Calculated properties

At the r²SCAN level, PdAgGa2 (space group P4/nmm) shows a formation energy from the elements of -0.32 eV per atom.